Simulation summary

[r²SCAN+SOC] orthorhombic intermetallic ZrPd2Cu (Pmmn, #59), (100) face, thickness t = 6.8 Å (remark: doubtful: it includes the strain energy of another functional's geometry): surface formation energy = 1.63 J m⁻²
[OFR2] tetragonal intermetallic MgIr4 (I4/m, #87), (110) face, thickness t = 17.2 Å (remark: doubtful: it includes the strain energy of another functional's geometry): surface formation energy = 3.22 J m⁻²
[BEEF-vdW] tetragonal intermetallic Pd5Zn4Al (P4/mmm, #123), (110) face, thickness t = 6.6 Å (remark: doubtful: it includes the strain energy of another functional's geometry): surface formation energy = 1.11 J m⁻²
[DFT-HSE06] Ca3La2 (R-3m), (11-20) surface, 5.6 Å film (remark: doubtful: it includes the strain energy of another functional's geometry): surface formation energy = 0.66 J m⁻²
[DFT-PBEsol] Zr5Te4 (I4/m), (101) surface, 10.8 Å film: surface formation energy = 1.36 J m⁻²
[r²SCAN+D3(BJ)+SOC] ZrPdAg (P63/mmc), (11-20) surface, 4.7 Å film (remark: doubtful: it includes the strain energy of another functional's geometry): surface formation energy = 1.68 J m⁻²
[WC] K2HOBr (P21/m), (100) surface, 19.0 Å film (remark: doubtful: it includes the strain energy of another functional's geometry): surface formation energy = 0.18 J m⁻²
[r²SCAN+rVV10] tetragonal cesium copper manganese chloride Cs2CuMnCl6 (I4/mmm, #139), (100) face, thickness t = 7.2 Å (remark: doubtful: it includes the strain energy of another functional's geometry): surface formation energy = 0.29 J m⁻²